Formula & System & Method & Remark & Switching-induced shift of the electron injection barrier (P away from minus toward the electrode) [eV] \\
\hline
shorted metal-ferroelectric-metal structure of Pca2_1 Hf$_{0.5}$Zr$_{0.5}$O$_{2}$(001) with Ti-terminated TiN(111) as top and bottom electrodes & 8 cation planes thick, ordered alloy, rock-salt TiN strained to fit the film, abrupt single-domain model, polarization counted from cubic fluorite, with La in place of all the outermost cations and 1/2 O removed for each outermost cation at its top interface, at the bottom electrode & LDA on r²SCAN+rVV10 geometries & the same calculation in r2SCAN+rVV10 missed its lab check; sensitive to spin; includes any change in the interface's bonding & 0.48 \\